According to RPBE//rev-vdW-DF2, the reaction Cu(hfac)(vtms)* → Cu(hfac)* + vtms* on Al-terminated θ-CuAl2(001) precovered with 5.5 C2H5 per nm² (1.83 nm² cell, hfac: hexafluoroacetylacetonate, vtms: vinyltrimethylsilane, SiC5H12) (remark: the surface itself rearranges; no saddle was found on the path; it binds differently on the clean surface; the clean surface's value is doubtful) has a shift in the gas-referenced energy maximum of the proposed path relative to the clean surface of 2.09 eV.
According to optB88-vdW//rev-vdW-DF2, MoBr<sub>4</sub>* → MoBr<sub>3</sub>* + Br* on Mo(110) already carrying 23.2 × 10¹⁴ B adatoms/cm² (1.12 nm² cell) (remark: the same calculation in rev-vdW-DF2 missed its lab check on clean surfaces' barriers; the clean surface's value is doubtful; no saddle was found on the path) has a shift in the gas-referenced energy maximum of the proposed path relative to the clean surface of 4.80 eV.
According to RPBE//rev-vdW-DF2, the reaction Ru(chd)(CO)3* → Ru(cyclo[CH2CHCHCHCHCH])(CO)3* + H* on Al-terminated RuAl(100) precovered with 4.3 C2H5 per nm² (1.61 nm² cell, chd: 1,3-cyclohexadiene) (remark: the barrier may be too high, as the path starts above the reactants' lowest state; no saddle was found on the path; it binds differently on the clean surface) has a shift in the gas-referenced energy maximum of the proposed path relative to the clean surface of 3.37 eV.
According to RPBE//rev-vdW-DF2, the reaction Rh(acac)(cod)* → Rh(cod)* + acac* on Rh(211) precovered with 5.6 Al per nm² (1.78 nm² cell, acac: acetylacetonate, cod: 1,5-cyclooctadiene) (remark: the clean surface was searched harder than the layer; no saddle was found on the path) has a shift in the gas-referenced energy maximum of the proposed path relative to the clean surface of -0.49 eV.